{"formula": "MgAl2O4 spinel", "sg": "#227", "case": "point defect Cr_Mg", "xc": "HSE", "remark": "less sure for a partly filled d or f shell; a charge may not be stable; the carriers may be the host's own; the host's gap may be too narrow; this method missed its lab check", "transition level above valence band (+3/+2) [eV]": 0.05, "transition level below conduction band (+3/+2) [eV]": 7.13}
{"formula": "adatom of Ti on free-standing pentagonal monolayer PdS2", "xc": "r²SCAN+rVV10+SOC", "remark": "an unsure charge correction; such values missed their lab check", "transition level above valence band (-1/-2) [eV]": 2.18, "transition level below conduction band (-1/-2) [eV]": -0.76, "transition level relative to the vacuum level (-1/-2) [eV]": -3.57}
{"formula": "anatase TiO2", "sg": "#141", "case": "point defect C_i", "xc": "r²SCAN with HSE06 band edges", "remark": "a lower state may be missing; a charge may not be stable; the host's gap is unsure", "transition level above valence band (+4/0) [eV]": 3.50, "transition level below conduction band (+4/0) [eV]": 0.14}
{"formula": "alpha-Al2O3", "case": "point defect Os_Al, spin state with total moment 1 μB for defect charge -4 and 2 μB for defect charge -5, metastable form of the defect at charge -4", "xc": "DD-r²SCAN", "remark": "one charge is never the lowest (negative U); the same atoms are lower as another defect; an unsure charge correction", "transition level above valence band (-4/-5) [eV]": 7.57, "transition level below conduction band (-4/-5) [eV]": 2.58}
{"formula": "β-Si3N4", "sg": "#176", "case": "point defect P_i", "xc": "HSE", "remark": "a lower state may be missing; the host's gap may be too narrow; this method missed its lab check", "transition level above valence band (+2/+1) [eV]": 1.60, "transition level below conduction band (+2/+1) [eV]": 4.16, "transition level above valence band (+1/0) [eV]": 2.38, "transition level below conduction band (+1/0) [eV]": 3.39, "transition level above valence band (0/-1) [eV]": 3.06, "transition level below conduction band (0/-1) [eV]": 2.71}
{"formula": "cubic SrTiO3", "case": "point defect Ni_i", "xc": "DD-RSH-CAM", "remark": "a lower state may be missing; less sure for a partly filled d or f shell; a charge may not be stable; this method missed its lab check", "transition level above valence band (+4/+3) [eV]": 0.98, "transition level below conduction band (+4/+3) [eV]": 3.29, "transition level above valence band (+3/+2) [eV]": 1.07, "transition level below conduction band (+3/+2) [eV]": 3.20}
{"formula": "ordered Ga0.125Al0.875N", "sg": "#8", "case": "point defect Zn_i, alloy with an ordered atomic arrangement", "xc": "r²SCAN with HSE06 band edges", "remark": "a lower state may be missing; the host's gap may be too narrow", "transition level above valence band (+2/0) [eV]": 3.79, "transition level below conduction band (+2/0) [eV]": 1.44}
{"formula": "Ge", "case": "point defect Mo_Ge, net magnetization 2 μB (q = 0), 1 μB (q = -1)", "xc": "HISS", "remark": "the spin is unsure; this method missed its lab check", "transition level above valence band (0/-1) [eV]": 0.97, "transition level below conduction band (0/-1) [eV]": 0.10}
{"formula": "4H-SiC", "sg": "P63mc", "case": "interstitial P", "xc": "HSE", "remark": "a lower state may be missing; the host's gap may be too narrow; this method missed its lab check", "transition level above valence band (+3/+1) [eV]": 1.02, "transition level below conduction band (+3/+1) [eV]": 2.12, "transition level above valence band (+1/-1) [eV]": 2.21, "transition level below conduction band (+1/-1) [eV]": 0.93}
{"formula": "hexagonal BN", "case": "point defect Sc_B", "xc": "DD-RSH-CAM", "remark": "less sure for a partly filled d or f shell", "transition level above valence band (+1/0) [eV]": 1.03, "transition level below conduction band (+1/0) [eV]": 5.70, "transition level above valence band (0/-1) [eV]": 5.76, "transition level below conduction band (0/-1) [eV]": 0.97}
{"formula": "wurtzite AlN", "sg": "P63mc", "case": "Si on N's site, net spin 3 μB at charge +2 and 2 μB at charge +1", "xc": "HISS", "remark": "the spin is unsure; this method missed its lab check", "transition level above valence band (+2/+1) [eV]": 2.08, "transition level below conduction band (+2/+1) [eV]": 4.54}
{"formula": "Si", "case": "(S_Si + Cl_i) complex, net magnetization 0 μB (q = +1), 1 μB (q = 0)", "xc": "HSE", "remark": "it has rearranged away from the named sites", "transition level above valence band (+1/0) [eV]": 0.98, "transition level below conduction band (+1/0) [eV]": 0.16}
{"formula": "cubic diamond (C)", "case": "vanadium on a lattice site, global-minimum configuration found for each charge state", "xc": "DD-r²SCAN", "transition level above valence band (0/-1) [eV]": 3.07, "pressure coefficient of the transition level's height above the valence band (0/-1) [meV/GPa]": 3, "pressure coefficient of the transition level's depth below the conduction band (0/-1) [meV/GPa]": 2}
{"formula": "2H-WSe2", "case": "point defect Sb_Se", "xc": "HSE", "remark": "may be too deep; not checked against measurements", "transition level above valence band (0/-1) [eV]": 0.14, "transition level below conduction band (0/-1) [eV]": 1.38}
{"formula": "GaSb", "case": "point defect As_Ga", "xc": "r²SCAN+rVV10 with HSE06 band edges", "remark": "an unsure finite-size correction; spin-orbit coupling matters here, and is left out", "transition level above valence band (+1/0) [eV]": 0.43, "transition level below conduction band (+1/0) [eV]": 0.44}
{"formula": "copper atom replacing molybdenum in a free-standing 2H-MoTe2 monolayer", "xc": "HSE", "remark": "such values missed their lab check", "transition level above valence band (0/-1) [eV]": 0.86, "transition level below conduction band (0/-1) [eV]": 0.71, "transition level relative to the vacuum level (0/-1) [eV]": -4.36}